Calculated properties

HSE06+D3 predicts that SiCl₃ (space group No. 148) has a calculated band gap of 6.4 eV.

HSE03 predicts that BeCd3S4 (space group I-42m) has a calculated band gap of 2.5 eV.